First-principles data

| formula | symmetry | method | remark | formation energy [eV/atom] | measured |
|---|---|---|---|---|---|
| CuLu$_{3}$Sb$_{2}$Te$_{2}$ | No. 115 | r²SCAN+SOC | doubtful: it includes the strain energy of another functional's geometry | -0.74 | - |
| Pt$_{9}$MgAl$_{2}$ | No. 164 | PET-OMat-S (machine-learned potential) | - | -0.66 | - |
| CsRbBr4 | C2/m | HSE06 | - | -1.35 | - |
| SrRuIrGa2 | I-4m2 | r²SCAN | - | -0.45 | - |
| Y$_{3}$AlGeO$_{8}$ | No. 8 | MACE-MPA-0+D3(BJ) (machine-learned potential) | - | -3.01 | - |
| Pd2AuSn | Fm-3m | HSE06 | - | -0.52 | - |
| Y$_{6}$Sb$_{3}$TeSe$_{2}$ | No. 12 | OFR2 | - | -1.55 | - |
| MgTiNiCu | No. 216 | HSE06 | doubtful: it includes the strain energy of another functional's geometry | -0.13 | - |
| W$_{3}$Zn | No. 223 | HSE06 | - | 0.26 | - |
| BaLaIr$_{2}$Ge$_{6}$ | No. 38 | PBEsol | - | -0.68 | - |
| Mg$_{5}$STe$_{4}$ | No. 160 | MS1 | doubtful: it includes the strain energy of another functional's geometry | -1.04 | - |
| CuGaTe$_{2}$ | No. 166 | r²SCAN+D4 | - | -0.11 | CuGaTe2 (I-42d): formation enthalpy = -168.2 kJ/mol |
| VRuGa | No. 107 | r²SCAN | - | -0.39 | - |
| Rb$_{2}$CdZnBi$_{2}$ | No. 187 | LDA | - | -0.28 | - |
| TiPdAl | No. 189 | optB86b-vdW | - | -0.64 | - |
| LaZrCu$_{2}$Ga$_{2}$ | No. 187 | HSE06 | - | -0.51 | - |